HSE06+D3(BJ) predicts that C2H12F6N6Ti [C2/m, no. 12] (remark: without LO-TO splitting) has an ω_max(Γ) of 3607 cm-1.
GW (G0W0@r2SCAN) gives GaBP2 [P3m1, no. 156] (+1.6% biaxial strain in the (11-20) plane) a calculated direct band gap of 1.290 eV.
GGA-PBEsol predicts that Rb2Ag2HfO4 [C222] has an electron effective mass of 0.41 mₑ.
SevenNet-l3i5+D3(BJ) (machine-learned potential) predicts that AlSiO3 [P-31m, no. 162] has a formation enthalpy of -2.69 eV per atom.
MACE-MPA-0 (machine-learned potential) predicts that SnPb3Se2Te2 [Cmmm, no. 65] has a GH of 20.20 GPa, a Young's modulus E in the Hill approximation of 51.77 GPa, a νH of 0.281, a longitudinal wave speed cL in a polycrystal of 2.995 km/s, a polycrystalline transverse sound velocity of 1.652 km/s and a θD from the mean sound velocity of 172.0 K.
PET-MAD-S 1.6 (machine-learned potential) gives Zr5N4 [R-3m] a volume of 13.7 Å3/atom.
GGA-PBEsol predicts that Zr7Mo [P4/mmm, no. 123] has a calculated VBM–CBM gap of 0.00 eV.
LDA predicts that PbSnS2 [Amm2] has an electron effective mass of 0.19 mₑ.
MACE-MPA-0 (machine-learned potential) gives V3PtN [Pm-3m, no. 221] a GH of 102.2 GPa, a Young's modulus E in the Hill approximation of 269.2 GPa, an elastic modulus C11 of 406.6 GPa, an elastic modulus C12 of 165.0 GPa, an elastic modulus C44 of 91.33 GPa and a νH of 0.317.
SevenNet-l3i5 (machine-learned potential) gives UNi4Zn [F-43m] a volume of 13.5 Å3/atom.
mTASK predicts that stibivanite (Sb2VO5) [C2/c, no. 15] (spins ferromagnetic) has a total magnetic moment per atom of 0.12 μ_B/atom.
WC predicts that Rh7Sn3 [C2/m] (-3% uniaxial strain along [010]) has a calculated VBM–CBM gap of 0.00 eV.